C8H12BiCu2I5N4 (space group #2) by r2SCAN+rVV10 => electrons per atom (filled shells, Bi 6s) 2.0, band centre from the valence band top (filled shells, Bi 6s) -10.80 eV, electrons per atom (filled shells, Bi 6p) 2.0, band centre from the valence band top (filled shells, Bi 6p) -3.68 eV, electrons per atom (filled shells, Cu 3d) 9.7, band centre from the valence band top (filled shells, Cu 3d) -0.81 eV
ScZr2As3 (space group C2/m) by r²SCAN => plasma frequency 2.72 eV, rms Fermi velocity 4.13 ×10⁵ m/s, resistivity times mean free path 28.7 ×10⁻¹⁶ Ω m², lowest plasma frequency 2.28 eV, highest plasma frequency 3.16 eV, resistivity times mean free path along best axis 22.1 ×10⁻¹⁶ Ω m²
rubidium actinium zirconium sulfide Rb2Ac2ZrS6 (space group #12) by r2SCAN+rVV10 => nearest neighbours (Zr–S) 2.60 Å, nearest neighbours (Ac–S) 2.96 Å, nearest neighbours (Rb–S) 3.31 Å
YHf2Sn intermetallic (space group #63) by r²SCAN => elastic constant (C11) 130 GPa, elastic constant (C12) 47.0 GPa, elastic constant (C13) 73.3 GPa, elastic constant (C22) 176 GPa, elastic constant (C23) 46.9 GPa, elastic constant (C33) 127 GPa